Within PBEsol on HSE06 geometries, Co in an interstitial position (Co$_\text{i}$) in 4H-SiC (P6$_{3}$mc) (4H polytype, charge +1, spin 1, about C3v symmetry, nucleus: Si with 4 C at 1.88 to 1.90 Å, 3.78 Å from the atom with the most spin, mean of 3 alike) (remark: the isotropic part lacks core polarization) is found to have an isotropic ²⁹Si hyperfine coupling a of -8.31 MHz and an axial ²⁹Si hyperfine coupling b (A∥ = a + 2b) of -0.80 MHz. Within PBEsol on HSE06 geometries, the complex formed by a substitutional Sb dopant and a substitutional Zn dopant (Sb$_\text{Si}$–Zn$_\text{Si}$) in Si-I (charge 0, spin 1/2, about Cs symmetry, nucleus: Si with 3 Si at 2.33 to 2.36 Å and 1 Zn at 2.40 Å, with the most spin, mean of 2 alike) (remark: probably depends on the cell's size; the isotropic part lacks core polarization) is found to have an isotropic ²⁹Si hyperfine coupling a of -37.7 MHz and an axial ²⁹Si hyperfine coupling b (A∥ = a + 2b) of -14.0 MHz. Within hybrid DFT (HSE06), P on Si's site next to interstitial H in alpha-quartz SiO2 (P3221) (charge +1, spin 1/2, about C1 symmetry, nucleus: Si with 4 O at 1.59 to 1.68 Å, 2.83 Å from the atom with the most spin) (remark: this charge is never the stable one; the isotropic part lacks core polarization) is found to have an isotropic ²⁹Si hyperfine coupling a of 3.04 MHz and an axial ²⁹Si hyperfine coupling b (A∥ = a + 2b) of -0.72 MHz. Within PBEsol on HSE06 geometries, Au on Si's site in β-Si3N4 (P63/m) (charge +1, spin 1, about C1 symmetry, nucleus: Si with 4 N at 1.70 to 1.77 Å, 1.77 Å from the atom with the most spin) (remark: the isotropic part lacks core polarization) is found to have an isotropic ²⁹Si hyperfine coupling a of 4.96 MHz and an axial ²⁹Si hyperfine coupling b (A∥ = a + 2b) of -0.31 MHz.